DFT results

neutral complex [TiO(HPO4)(H2O)4] in water, octahedral, singlet, ligand bound by 1 phosphoryl O, protonated at phosphoryl O; ligand, in any protonation state: phosphate | B3LYP-D4/C-PCM with 12 explicit outer waters | average Ti–O bond distance for coordinated phosphoryl groups 1.932 angstrom | mean Ti–O(oxido) bond length 1.644 angstrom | mean bond length ⟨Ti–Ow⟩ 2.248 angstrom | number of hydrogen bonds accepted from the solute by outer-shell water molecules 7 | number of hydrogen bonds accepted from outer-sphere water molecules 6